Relaxed structures from a DFT study of the gas-phase protolysis TiCpCl3 + HBr → TiCpBrCl2 + HCl

They can include metastable forms and fragments. Learned potentials proposed many of the starting structures.

A free molecule (1 Br, 5 C, 2 Cl, 5 H and 1 Ti atoms, singlet), relaxed in ωB97X-D3(BJ):
14
pbc="F F F"
Ti 1.003 -0.659 -0.04
Br 0.867 -2.666 1.197
C -0.187 1.154 -0.844
H 0.273 1.761 -1.623
C -0.043 1.34 0.553
H 0.545 2.118 1.037
C -0.719 0.283 1.206
H -0.739 0.1 2.28
C -1.315 -0.539 0.21
H -1.875 -1.455 0.392
C -0.991 0.001 -1.053
H -1.252 -0.427 -2.02
Cl 2.818 0.308 0.759
Cl 1.614 -1.318 -2.055
